Relaxed structures from a DFT study of Al on Si's site next to interstitial Cr in Si (Fd-3m)

They can include metastable forms and reference structures, such as a clean host or a free molecule. Learned potentials proposed many of the starting structures, and made any amorphous part.

A periodic cell (AlCrSi255, charge +1, net moment 4 μB), relaxed in HSE06:
257
Lattice="-10.8781 10.8781 10.8781 10.8781 -10.8781 10.8781 10.8781 10.8781 -10.8781" pbc="T T T"
Si 9.514 9.519 -9.513
Si 10.878 8.16 -8.159
Si 8.208 10.928 -8.151
Si 9.509 6.81 -6.801
Si 14.955 6.798 -6.797
Si 6.934 9.654 -6.671
Si 5.431 5.42 -5.408
Si 10.87 5.442 -5.444
Si 8.201 8.167 -5.389
Si 13.595 8.157 -5.438
Si 5.447 10.92 -5.39
Si 5.437 16.316 -5.438
Si 4.078 4.066 -4.051
Si 9.516 4.084 -4.079
Si 14.956 4.081 -4.082
Si 6.797 6.805 -4.073
Si 12.235 6.798 -4.08
Si 4.084 9.518 -4.073
Si 4.078 14.955 -4.08
Si 9.551 9.524 -4.043
Si 6.804 12.271 -4.044
Si 5.438 2.708 -2.703
Si 10.877 2.724 -2.721
Si 2.716 5.437 -2.706
Si 8.157 5.441 -2.717
Si 13.596 5.438 -2.722
Si 5.44 8.16 -2.71
Si 10.898 8.157 -2.698
Si 2.721 10.878 -2.717
Si 8.162 10.883 -2.71
Si 5.436 13.618 -2.698
Si 4.077 1.351 -1.35
Si 9.509 1.369 -1.366
Si 14.958 1.364 -1.362
Si 20.395 1.359 -1.359
Si 1.356 4.077 -1.352
Si 6.797 4.081 -1.357
Si 12.238 4.079 -1.359
Si 17.672 4.077 -1.357
Si 4.079 6.8 -1.354
Si 9.521 6.798 -1.356
Si 1.361 9.518 -1.357
Si 6.801 9.522 -1.354
Si 4.078 12.241 -1.356
Si 1.359 14.959 -1.36
Si 1.357 20.393 -1.358
Si 5.438 -0.007 0.005
Si 10.862 0.015 0.007
Si 2.718 2.715 0.003
Si 8.155 2.722 0.002
Si 13.599 2.719 0.001
Si 19.032 2.716 0
Si 5.439 5.439 0.002
Si 10.88 5.437 0.001
Si 16.314 5.438 -0.001
Si 2.719 8.159 0.002
Si 8.161 8.159 0.001
Si 0.002 10.876 0.002
Si 5.439 10.882 0.001
Si 2.717 13.6 0.001
Si -0.001 16.319 0.001
Si 2.718 19.034 -0.001
Si 1.357 1.357 1.36
Si 6.8 1.356 1.358
Si 12.244 1.357 1.362
Si 17.677 1.355 1.366
Si 4.08 4.078 1.359
Si 9.521 4.076 1.359
Si 14.957 4.078 1.361
Si 1.357 6.8 1.359
Si 6.801 6.799 1.359
Si 12.24 6.797 1.36
Si 4.078 9.521 1.359
Si 9.521 9.519 1.36
Si 1.356 12.242 1.359
Si 6.799 12.241 1.361
Si -1.363 14.965 1.362
Si 4.077 14.961 1.36
Si 1.358 17.678 1.361
Si 10.883 -2.709 2.729
Si 2.717 -0.004 2.717
Si 8.158 -0.002 2.721
Si 13.599 -0.018 2.722
Si 0.02 2.74 2.717
Si 5.439 2.717 2.716
Si 10.88 2.716 2.721
Si 16.318 2.719 2.719
Si 2.726 5.447 2.714
Si 8.162 5.438 2.716
Si 13.598 5.437 2.72
Si -0.004 8.16 2.716
Si 5.44 8.161 2.715
Si 10.881 8.159 2.717
Si -2.722 10.879 2.721
Si 2.718 10.882 2.716
Si 8.152 10.872 2.716
Si -0.004 13.6 2.721
Si 5.438 13.601 2.717
Si 2.717 16.318 2.72
Al 16.426 -2.61 2.898
Si 14.917 -4.118 4.145
Si 1.36 -1.36 4.081
Si 6.799 -1.367 4.074
Si 12.242 -1.363 4.094
Si -1.324 1.396 4.086
Si 4.08 1.355 4.072
Si 9.521 1.357 4.078
Si 14.968 1.351 4.077
Si -4.08 4.08 4.081
Si 1.372 4.093 4.074
Si 6.802 4.076 4.072
Si 12.242 4.075 4.078
Si -1.365 6.8 4.072
Si 4.083 6.803 4.072
Si 9.522 6.797 4.074
Si 14.956 6.797 4.081
Si 1.356 9.522 4.072
Si 6.796 9.516 4.076
Si -1.364 12.242 4.078
Si 4.076 12.242 4.074
Si 9.503 12.224 4.083
Si -4.083 14.964 4.094
Si 1.355 14.962 4.078
Si 5.438 -5.438 5.438
Si 8.16 -2.719 5.438
Si 0.006 0.002 5.443
Si 5.436 -0.012 5.427
Si 10.877 0.001 5.444
Si -2.718 2.727 5.443
Si 2.719 2.716 5.428
Si 8.159 2.718 5.433
Si 13.6 2.712 5.434
Si -0.004 5.439 5.428
Si 5.441 5.438 5.426
Si 10.883 5.439 5.433
Si -2.733 8.156 5.427
Si 2.718 8.162 5.426
Si 8.163 8.159 5.43
Si -5.44 10.881 5.438
Si -0.003 10.88 5.434
Si 5.439 10.883 5.431
Si 10.879 10.875 5.437
Si -2.72 13.598 5.444
Si 2.718 13.603 5.434
Si 8.154 13.599 5.438
Si 10.862 -5.431 5.46
Si 13.577 -2.727 5.47
Si 9.507 -6.803 6.809
Si 6.799 -4.081 6.798
Si 12.224 -4.08 6.827
Si 4.079 -1.362 6.798
Si 9.519 -1.364 6.801
Si 6.804 1.339 6.777
Si 1.366 1.361 6.798
Si 12.242 1.358 6.799
Si -1.36 4.087 6.798
Si 4.083 4.074 6.778
Si 9.526 4.074 6.79
Si -4.082 6.799 6.798
Si 1.354 6.803 6.779
Si 6.803 6.795 6.782
Si 12.239 6.798 6.796
Si -1.382 9.524 6.776
Si 4.075 9.523 6.783
Si 9.52 9.516 6.795
Si -4.084 12.24 6.8
Si 1.354 12.246 6.79
Si 6.795 12.239 6.795
Si 5.427 2.685 8.12
Si 2.707 5.428 8.128
Si 8.171 5.446 8.142
Si -0.036 8.148 8.12
Si 5.453 8.173 8.131
Si 2.726 10.89 8.143
Si 8.164 10.884 8.148
Si 10.877 -8.159 8.162
Si 8.152 -5.439 8.164
Si 5.439 -2.721 8.157
Si 10.865 -2.719 8.175
Si 2.72 -0.002 8.16
Si 8.158 -0.004 8.157
Si -0.005 2.716 8.15
Si 10.882 2.719 8.157
Si -2.723 5.44 8.16
Si 13.596 5.438 8.156
Si -5.441 8.159 8.157
Si 10.88 8.158 8.153
Si -8.159 10.872 8.164
Si -2.725 10.878 8.157
Si 5.438 13.6 8.154
Si 6.843 3.999 9.442
Si 1.278 9.563 9.442
Si 4.079 -4.081 9.516
Si 9.508 -4.081 9.528
Si 1.373 -1.36 9.531
Si 6.798 -1.362 9.517
Si -1.357 1.364 9.524
Si 4.082 1.355 9.518
Si 9.527 1.351 9.513
Si -4.081 4.093 9.531
Si 1.357 4.078 9.502
Si -6.801 6.799 9.516
Si -1.366 6.802 9.518
Si 4.08 6.8 9.454
Si 9.523 6.8 9.516
Si -4.082 9.518 9.517
Si 6.804 9.524 9.501
Si 5.491 5.362 10.762
Si 2.641 8.209 10.762
Si 10.873 -5.44 10.881
Si 2.727 -2.722 10.884
Si 8.151 -2.72 10.884
Si 0.004 0.002 10.879
Si 5.439 -0.003 10.879
Si -2.719 2.724 10.879
Si 2.711 2.724 10.864
Si 8.173 2.704 10.885
Si -5.443 5.447 10.884
Si 0.002 5.432 10.864
Si -2.724 8.16 10.879
Si 8.155 8.166 10.863
Si 5.446 10.874 10.863
Si 10.874 10.874 10.877
Si 9.515 -6.801 12.238
Si 6.793 -4.081 12.239
Si 4.082 -1.361 12.24
Si 9.514 -1.358 12.236
Si 1.363 1.36 12.24
Si 6.796 1.359 12.237
Si -1.361 4.083 12.24
Si 4.074 4.071 12.239
Si -4.082 6.802 12.24
Si 1.349 6.794 12.239
Si 6.8 6.756 12.164
Si -6.801 9.513 12.239
Si -1.363 9.516 12.237
Si 4.033 9.52 12.164
Cr 4.151 6.872 12.283
Si 8.154 -5.441 13.595
Si 5.435 -2.722 13.599
Si 2.721 -0.001 13.597
Si -0.025 2.696 13.592
Si 5.449 2.726 13.606
Si -2.722 5.441 13.597
Si 8.14 5.443 13.599
Si -5.442 8.155 13.599
Si 2.647 5.368 13.675
Si 1.361 -1.36 14.956
Si 6.791 -1.359 14.952
Si 4.076 1.361 14.955
Si 1.296 4.016 15.009
Si -4.081 4.081 14.957
Si -1.36 6.796 14.955
Si 2.72 -2.719 16.316
Si 2.727 2.705 16.338
Si 4.077 -1.358 17.675
Si 1.355 1.35 17.686

A periodic cell (AlCrSi255, net moment 5 μB), relaxed in HSE06:
257
Lattice="-10.8781 10.8781 10.8781 10.8781 -10.8781 10.8781 10.8781 10.8781 -10.8781" pbc="T T T"
Si 10.874 10.874 -10.875
Si 10.877 8.158 -8.159
Si 8.165 10.89 -8.147
Si 9.512 6.802 -6.803
Si 6.826 9.55 -6.767
Si 5.427 5.432 -5.427
Si 10.874 5.443 -5.443
Si 8.165 8.17 -5.427
Si 5.506 10.958 -5.36
Si 9.515 4.082 -4.084
Si 14.957 4.085 -4.086
Si 6.799 6.798 -4.085
Si 12.236 6.801 -4.083
Si 4.076 9.521 -4.058
Si 9.533 9.514 -4.071
Si 4.081 14.963 -4.079
Si 6.845 12.3 -4.018
Si 5.438 2.71 -2.712
Si 16.316 2.728 -2.73
Si 2.724 5.42 -2.704
Si 8.156 5.441 -2.722
Si 13.598 5.445 -2.726
Si 5.445 8.153 -2.718
Si 10.888 8.16 -2.712
Si 2.713 10.885 -2.714
Si 8.177 10.873 -2.704
Si 5.435 13.624 -2.694
Si 2.721 16.32 -2.72
Si 4.079 1.353 -1.355
Si 20.393 1.356 -1.358
Si 1.355 4.069 -1.35
Si 6.796 4.08 -1.362
Si 12.233 4.089 -1.37
Si 17.674 4.077 -1.36
Si 4.078 6.798 -1.358
Si 9.517 6.801 -1.362
Si 1.358 9.516 -1.355
Si 6.799 9.52 -1.358
Si 4.081 12.239 -1.355
Si 1.364 14.957 -1.361
Si 5.438 -0.004 0.003
Si 16.305 0.012 -0.007
Si 2.72 2.713 0.005
Si 8.154 2.721 -0.002
Si 13.602 2.735 -0.019
Si 19.035 2.718 0.001
Si -0.002 5.438 0.004
Si 5.438 5.438 0
Si 10.876 5.443 -0.002
Si 2.719 8.157 0.002
Si 8.159 8.159 0
Si 0 10.876 0.002
Si 5.44 10.878 0.002
Si 2.721 13.597 0.002
Si 0.005 16.314 -0.004
Si 14.925 -1.328 1.331
Si 12.175 1.422 1.312
Si 4.078 -1.361 1.361
Si 9.516 -1.359 1.359
Si 20.39 -1.363 1.362
Si 1.358 1.356 1.361
Si 6.796 1.36 1.359
Si 17.677 1.354 1.359
Si -1.361 4.077 1.361
Si 4.078 4.079 1.36
Si 9.502 4.095 1.355
Si 14.956 4.082 1.359
Si 1.359 6.798 1.361
Si 6.795 6.803 1.358
Si 12.237 6.801 1.359
Si -1.362 9.518 1.362
Si 4.083 9.515 1.36
Si 9.518 9.519 1.36
Si 1.373 12.224 1.36
Si 6.799 12.239 1.361
Si -1.328 14.926 1.358
Si 4.079 14.959 1.362
Si 1.359 17.677 1.359
Si 5.437 -2.72 2.719
Si 2.718 -0.001 2.72
Si 8.156 0 2.718
Si 13.517 0.08 2.652
Si 0.009 2.728 2.72
Si 5.438 2.72 2.72
Si 10.852 2.746 2.723
Si 16.323 2.721 2.713
Si -2.719 5.439 2.719
Si 2.723 5.442 2.72
Si 8.15 5.448 2.721
Si 13.598 5.442 2.717
Si 0 8.159 2.72
Si 5.439 8.158 2.721
Si 10.878 8.16 2.719
Si -2.721 10.88 2.72
Si 2.727 10.87 2.721
Si 8.155 10.874 2.72
Si 0.02 13.577 2.719
Si 5.438 13.598 2.72
Si -2.679 16.276 2.709
Si 2.718 16.318 2.72
Si 4.078 -4.078 4.078
Si 9.516 -4.08 4.08
Si 14.925 -4.107 4.111
Si 1.358 -1.36 4.079
Si 6.797 -1.363 4.075
Si 12.215 -1.357 4.082
Cr 14.984 -1.388 4.051
Si -1.345 1.368 4.075
Si 4.078 1.36 4.078
Si 9.512 1.361 4.077
Si 14.954 1.382 4.081
Si -4.079 4.082 4.08
Si 1.366 4.085 4.079
Si 6.796 4.081 4.079
Si 12.237 4.085 4.077
Si -1.36 6.799 4.079
Si 4.08 6.801 4.08
Si 9.517 6.801 4.079
Si 1.36 9.518 4.08
Si 6.797 9.517 4.08
Si -1.36 12.238 4.079
Si 4.079 12.238 4.08
Si 9.513 12.232 4.079
Si 1.359 14.957 4.079
Si 5.438 -5.436 5.435
Si 2.718 -2.718 5.438
Si 8.155 -2.721 5.438
Si 0.003 0.002 5.44
Si 5.437 -0.008 5.431
Si 10.872 0.007 5.445
Si -2.701 2.735 5.434
Si 2.72 2.721 5.439
Si 8.156 2.719 5.437
Si 13.591 2.726 5.445
Si -5.438 5.442 5.438
Si 0.006 5.445 5.438
Si 5.438 5.44 5.44
Si 10.878 5.442 5.437
Si -2.723 8.159 5.435
Si 2.72 8.16 5.44
Si 8.158 8.159 5.44
Si -0.002 10.879 5.438
Si 5.437 10.877 5.44
Si 10.876 10.877 5.439
Si -2.724 13.602 5.435
Si 2.719 13.6 5.438
Si 8.153 13.591 5.438
Si 13.517 -2.787 5.519
Si 6.796 -4.08 6.799
Si 4.078 -1.36 6.798
Si 9.512 -1.362 6.799
Si 6.798 1.346 6.785
Si 1.362 1.361 6.799
Si 12.234 1.363 6.802
Si -1.35 4.089 6.803
Si 4.079 4.079 6.799
Si 9.519 4.078 6.794
Si -4.079 6.801 6.799
Si 1.363 6.801 6.8
Si 6.799 6.798 6.799
Si 12.251 6.799 6.785
Si -6.799 9.519 6.798
Si -1.366 9.518 6.792
Si 4.079 9.518 6.799
Si 9.518 9.518 6.799
Si -4.082 12.239 6.795
Si 1.358 12.239 6.796
Si 6.796 12.234 6.8
Si -6.795 14.943 6.807
Si 12.175 -4.127 6.861
Si 5.439 2.699 8.138
Si -0.008 8.16 8.148
Si 10.898 8.159 8.138
Si 8.154 -5.441 8.16
Si 5.438 -2.719 8.158
Si 10.852 -2.715 8.184
Si 2.72 0 8.16
Si 8.156 -0.002 8.158
Si 0.005 2.722 8.161
Si 10.875 2.722 8.16
Si -2.718 5.443 8.16
Si 2.723 5.443 8.162
Si 8.161 5.436 8.153
Si -5.44 8.16 8.158
Si 5.439 8.158 8.159
Si -8.159 10.877 8.16
Si -2.725 10.878 8.152
Si 2.718 10.88 8.155
Si 8.154 10.874 8.162
Si -0.003 13.6 8.153
Si 4.078 -4.079 9.518
Si 9.502 -4.083 9.534
Si 1.366 -1.36 9.523
Si 6.796 -1.36 9.519
Si -1.35 1.364 9.528
Si 4.079 1.36 9.518
Si 9.519 1.355 9.517
Si 6.8 4.048 9.486
Si -4.076 4.095 9.534
Si 1.363 4.082 9.521
Si -6.799 6.801 9.519
Si -1.358 6.801 9.519
Si 4.082 6.802 9.524
Si 9.55 6.797 9.486
Si -9.519 9.518 9.518
Si -4.08 9.519 9.518
Si 1.351 9.514 9.503
Si 6.796 9.515 9.524
Si -1.37 12.242 9.508
Si 4.083 12.246 9.503
Si 5.448 5.398 10.837
Si 8.199 8.149 10.837
Si 5.438 -5.439 10.877
Si 2.723 -2.719 10.881
Si 8.149 -2.718 10.886
Si 0.006 0 10.883
Si 5.438 0.001 10.878
Si -2.718 2.721 10.882
Si 2.723 2.724 10.882
Si 8.161 2.714 10.875
Si -5.441 5.448 10.886
Si 0.001 5.441 10.879
Si -8.16 8.159 10.878
Si -2.72 8.159 10.877
Si 2.707 8.17 10.871
Si -0.016 10.873 10.859
Si 6.919 6.678 12.117
Si 6.795 -4.08 12.241
Si 4.08 -1.359 12.239
Si 1.363 1.361 12.239
Si 6.799 1.36 12.237
Si -1.358 4.08 12.24
Si 4.082 4.085 12.241
Si -4.079 6.803 12.241
Si 1.365 6.798 12.237
Al 5.556 8.04 13.479
Si 5.439 -2.718 13.597
Si 2.72 0.001 13.599
Si -0.009 2.71 13.598
Si 5.439 2.721 13.597
Si -2.72 5.438 13.598
Si 2.707 5.432 13.609
Si -0.002 8.153 13.591
Si 4.083 -4.078 14.953
Si 1.36 -1.359 14.956
Si 6.797 -1.359 14.956
Si 4.079 1.361 14.957
Si -4.08 4.079 14.958
Si 1.351 4.064 14.953
Si 6.795 4.085 14.953
Si 2.727 -2.718 16.309
Si 5.437 0.001 16.316
Si 2.717 2.716 16.318
Si -0.016 5.42 16.312
Si 1.358 1.357 17.678
Si -1.37 4.069 17.681
Si -0.003 2.714 19.039

A periodic cell (AlCrSi255, charge +1, net moment 4 μB), relaxed in DD-r2SCAN (8.5% exact exchange):
257
Lattice="-10.8755 10.8755 10.8755 10.8755 -10.8755 10.8755 10.8755 10.8755 -10.8755" pbc="T T T"
Si 9.512 9.517 -9.509
Si 10.875 8.159 -8.156
Si 8.205 10.924 -8.147
Si 9.508 6.809 -6.798
Si 6.928 9.648 -6.673
Si 5.43 5.421 -5.409
Si 10.869 5.441 -5.44
Si 8.198 8.165 -5.389
Si 13.593 8.156 -5.435
Si 5.446 10.917 -5.388
Si 5.436 16.312 -5.436
Si 4.078 4.067 -4.051
Si 9.514 4.083 -4.077
Si 14.953 4.08 -4.08
Si 6.796 6.803 -4.071
Si 12.233 6.797 -4.077
Si 4.084 9.516 -4.071
Si 4.078 14.952 -4.077
Si 9.548 9.522 -4.042
Si 6.803 12.268 -4.042
Si 5.438 2.709 -2.702
Si 10.875 2.723 -2.718
Si 16.313 2.722 -2.722
Si 2.716 5.436 -2.705
Si 8.156 5.44 -2.715
Si 13.593 5.437 -2.72
Si 5.439 8.159 -2.709
Si 10.895 8.155 -2.696
Si 2.721 10.875 -2.715
Si 8.161 10.88 -2.708
Si 5.436 13.614 -2.696
Si 2.718 16.313 -2.72
Si 9.508 1.369 -1.364
Si 14.955 1.365 -1.361
Si 1.357 4.076 -1.351
Si 6.796 4.08 -1.356
Si 12.236 4.078 -1.358
Si 17.669 4.077 -1.356
Si 4.079 6.798 -1.353
Si 9.519 6.797 -1.355
Si 1.361 9.516 -1.356
Si 6.8 9.519 -1.353
Si 4.078 12.238 -1.355
Si 1.359 14.955 -1.358
Si 1.358 20.389 -1.356
Si 4.077 1.352 -1.349
Si 5.437 -0.006 0.006
Si 10.86 0.015 0.007
Si 21.747 -0.003 0.001
Si 2.718 2.715 0.004
Si 8.154 2.722 0.003
Si 13.596 2.718 0.003
Si 19.029 2.716 0.001
Si -0.004 5.438 0.004
Si 5.438 5.438 0.003
Si 10.878 5.436 0.003
Si 16.311 5.437 0.001
Si 2.719 8.158 0.003
Si 8.16 8.158 0.002
Si 0.003 10.873 0.003
Si 5.438 10.879 0.002
Si 2.717 13.597 0.003
Si -0.001 16.316 0.003
Si 2.718 19.03 0.001
Si 4.077 -1.364 1.362
Si 9.514 -1.361 1.36
Si 1.358 1.357 1.361
Si 6.799 1.357 1.36
Si 12.241 1.357 1.363
Si 17.673 1.356 1.367
Si -1.362 4.077 1.361
Si 4.079 4.077 1.36
Si 9.52 4.076 1.36
Si 14.954 4.078 1.362
Si 1.358 6.799 1.36
Si 6.8 6.797 1.36
Si 12.238 6.796 1.361
Si 4.078 9.519 1.36
Si 9.519 9.517 1.362
Si 1.356 12.239 1.36
Si 6.798 12.238 1.362
Si -1.362 14.961 1.363
Si 4.076 14.957 1.361
Si 1.359 17.674 1.362
Si 5.435 -2.721 2.721
Si 10.881 -2.708 2.729
Si 2.717 -0.003 2.718
Si 8.157 -0.001 2.722
Si 13.598 -0.018 2.723
Si 0.02 2.739 2.718
Si 5.439 2.716 2.717
Si 10.878 2.716 2.721
Si 16.315 2.719 2.72
Si 2.726 5.446 2.716
Si 8.16 5.437 2.717
Si 13.595 5.437 2.721
Si -0.003 8.158 2.717
Si 5.44 8.159 2.716
Si 10.879 8.157 2.718
Si -2.721 10.877 2.722
Si 2.717 10.88 2.717
Si 8.151 10.871 2.717
Si -0.003 13.598 2.721
Si 5.437 13.598 2.718
Si 2.717 16.315 2.721
Al 16.421 -2.611 2.89
Si 4.077 -4.079 4.081
Si 14.915 -4.116 4.137
Si 1.36 -1.359 4.081
Si 6.798 -1.366 4.075
Si 12.24 -1.362 4.094
Si -1.324 1.395 4.086
Si 4.079 1.356 4.073
Si 9.519 1.357 4.079
Si 14.965 1.352 4.078
Si -4.078 4.079 4.081
Si 1.372 4.092 4.075
Si 6.8 4.076 4.073
Si 12.239 4.075 4.078
Si -1.364 6.799 4.073
Si 4.082 6.802 4.073
Si 9.52 6.796 4.075
Si 1.356 9.52 4.073
Si 6.795 9.514 4.076
Si -1.363 12.239 4.079
Si 4.076 12.239 4.075
Si 9.503 12.222 4.083
Si -4.082 14.96 4.094
Si 1.355 14.959 4.079
Si 5.438 -5.436 5.438
Si 8.158 -2.718 5.438
Si 0.007 0.003 5.443
Si 5.435 -0.011 5.428
Si 10.875 0.001 5.444
Si -2.716 2.726 5.443
Si 2.719 2.716 5.429
Si 8.158 2.717 5.434
Si 13.597 2.712 5.435
Si -0.003 5.438 5.429
Si 5.44 5.437 5.427
Si 10.88 5.438 5.434
Si -2.731 8.154 5.428
Si 2.718 8.16 5.427
Si 8.161 8.158 5.431
Si -5.438 10.878 5.438
Si -0.002 10.877 5.434
Si 5.438 10.881 5.431
Si -2.718 13.595 5.444
Si 2.718 13.599 5.434
Si 10.861 -5.429 5.459
Si 13.577 -2.726 5.467
Si 9.507 -6.801 6.808
Si 6.798 -4.079 6.797
Si 12.223 -4.078 6.825
Si 4.079 -1.361 6.798
Si 9.518 -1.363 6.8
Si 6.803 1.34 6.777
Si 1.366 1.361 6.798
Si 12.239 1.358 6.799
Si -1.359 4.086 6.798
Si 4.082 4.074 6.78
Si 9.524 4.073 6.79
Si -4.081 6.798 6.798
Si 1.355 6.802 6.78
Si 6.801 6.794 6.783
Si 12.236 6.797 6.796
Si -6.799 9.518 6.797
Si -1.38 9.522 6.777
Si 4.075 9.52 6.783
Si 9.518 9.514 6.794
Si -4.082 12.237 6.8
Si 1.354 12.243 6.79
Si 6.795 12.237 6.795
Si 5.427 2.686 8.121
Si 2.709 5.428 8.131
Si 8.168 5.445 8.143
Si -0.034 8.147 8.121
Si 5.451 8.17 8.133
Si 2.725 10.887 8.143
Si 8.163 10.883 8.147
Si 10.876 -8.156 8.162
Si 8.151 -5.437 8.163
Si 5.438 -2.72 8.156
Si 10.864 -2.718 8.173
Si 2.719 -0.002 8.159
Si 8.156 -0.004 8.157
Si -0.004 2.716 8.15
Si 10.879 2.719 8.157
Si -2.722 5.439 8.159
Si -5.439 8.157 8.156
Si 10.878 8.157 8.153
Si -8.156 10.871 8.163
Si -2.723 10.876 8.156
Si 6.839 4.002 9.445
Si 1.282 9.558 9.445
Si 9.516 -9.516 9.518
Si 4.079 -4.079 9.515
Si 9.508 -4.079 9.526
Si 1.372 -1.36 9.53
Si 6.797 -1.361 9.517
Si -1.356 1.364 9.523
Si 4.081 1.354 9.517
Si 9.525 1.352 9.512
Si -4.079 4.092 9.53
Si 1.358 4.077 9.502
Si -6.799 6.798 9.515
Si -1.366 6.801 9.516
Si 4.08 6.799 9.459
Si 9.521 6.799 9.515
Si -4.081 9.516 9.516
Si 6.804 9.523 9.499
Si 5.487 5.363 10.766
Si 2.643 8.206 10.766
Si 2.727 -2.721 10.882
Si 8.15 -2.719 10.882
Si 0.004 0.002 10.877
Si 5.438 -0.003 10.878
Si -2.718 2.724 10.877
Si 2.711 2.722 10.862
Si 8.171 2.704 10.883
Si -5.441 5.446 10.882
Si 0.002 5.431 10.862
Si -2.722 8.158 10.878
Si 8.153 8.165 10.861
Si 5.446 10.872 10.862
Si 6.792 -4.079 12.238
Si 4.081 -1.361 12.239
Si 9.513 -1.357 12.235
Si 1.363 1.36 12.238
Si 6.795 1.358 12.235
Si -1.36 4.082 12.238
Si 4.074 4.069 12.237
Si -4.08 6.801 12.239
Si 1.349 6.793 12.237
Si 6.798 6.755 12.163
Si 4.034 9.517 12.162
Cr 4.145 6.865 12.278
Si 8.153 -5.439 13.594
Si 5.435 -2.721 13.597
Si 2.721 -0.001 13.595
Si -0.023 2.697 13.59
Si 5.448 2.725 13.605
Si -2.72 5.441 13.595
Si 8.139 5.442 13.598
Si 2.649 5.369 13.666
Si 4.077 -4.079 14.956
Si 1.361 -1.36 14.954
Si 6.79 -1.358 14.95
Si 4.076 1.361 14.953
Si 1.3 4.019 15.004
Si -4.079 4.08 14.954
Si -1.359 6.795 14.953
Si 2.72 -2.718 16.314
Si 0.001 -0.003 16.313
Si -2.722 2.721 16.313
Si 2.727 2.705 16.335
Si 1.355 1.351 17.683
